Q: What does HSE06 hybrid DFT give for a near-interfacial As DB backed by one Al and two Ga in the Al2O3/GaAs(001) heterostructure (As-terminated substrate) (1.0 Å into the GaAs from interface 2, the lower As-terminated (001) face of GaAs against Al2O3, total charge +1, reaction: among the atoms of As-H, a step that breaks As-H and forms As-H and As-As) (remark: one path at one site in one model; a more direct path may be much lower; not checked against measurements)?
A: The forward barrier height is 1.03 eV.

Task: estimate the RPBE result for a near-interface Ge dangling bond backed by three Ge, GeO2 on Ge(001) (1.5 Å into the Ge from interface 2, total charge 0, reaction: Ge-H + H′2 → Ge-H′ + HH′) (remark: one path at one site in one model; not checked against measurements).
Answer: forward barrier height 1.66 eV, ETS − EFS 1.64 eV and ΔE = E_final − E_initial 0.02 eV

Q: What does HISS give for an O vacancy near the interface of Al2O3 on In-terminated InP(001) (0.1 Å into the amorphous Al2O3 from interface 1, the upper cation-terminated (001) face of InP against Al2O3, total charge 0, reaction: the O vacancy + H2 → 2 H on its cations) (remark: one path at one site in one model; not checked against measurements)?
A: The forward barrier height is 1.03 eV.

Q: What does HISS give for a Si DB with three O nearest neighbours near the Si(001)/SiO2 interface (model #4) (3.8 Å into the amorphous SiO2 from interface 1, total charge +1, reaction: Si-H + H on an anion → bare Si + H2) (remark: one path at one site in one model; the bonds that change differ from those named; the reactants have a lower arrangement; the same calculation in HSE06 missed its lab check)?
A: The forward barrier height is 0.60 eV and the ΔE = E_final − E_initial is -0.29 eV.

Task: estimate the r2SCAN meta-GGA result for a Si dangling bond (backed by two Si and one Ge, a centre of the Pb family) near the interface of SiO2 on Si0.75Ge0.25(001) strained to Si (0.9 Å into the Si0.75Ge0.25 from interface 1, total charge +1, reaction: Si-H → H in one of that atom's back bonds) (remark: one path at one site in one model; a carrier stays in the bands, so the reacting atoms have another charge; the same calculation in HSE06 missed its lab check).
Answer: forward barrier height 1.64 eV, ETS − EFS 0.04 eV and ΔE = E_final − E_initial 1.59 eV

Q: What does HISS give for a C₃≡Si• centre near the nitrided SiO2/4H-SiC interfaces on the polar faces (0.7 Å into the 4H-SiC from interface 1, the Si face, (0001), of 4H-SiC against nitrided SiO2, total charge 0, reaction: Si-H + HF → Si-F + H2) (remark: one path at one site in one model; not checked against measurements)?
A: The forward barrier height is 1.88 eV.

Task: estimate the HSE06 hybrid DFT result for an O-vacancy defect near the Al2O3–4H-SiC(0001) interface (3.4 Å into the amorphous Al2O3 from interface 1, the Si face, (0001), of 4H-SiC against Al2O3, total charge +1, reaction: H in the O vacancy → the vacancy + H on a nearby anion) (remark: one path at one site in one model; may include a change elsewhere in the stack; more than one step, with one saddle converged; not checked against measurements).
Answer: forward barrier height 2.85 eV

Task: estimate the RPBE result for an O vacancy near the interface of orthorhombic Hf0.5Zr0.5O2(100) on amorphous SiO2 (5.0 Å into the amorphous SiO2 from interface 1, total charge 0, reaction: Si-Si + HF → Si-F + H-Si) (remark: one path at one site in one model; may include a change elsewhere in the stack; not checked against measurements).
Answer: forward barrier height 1.51 eV, ETS − EFS 2.87 eV and ΔE = E_final − E_initial -1.36 eV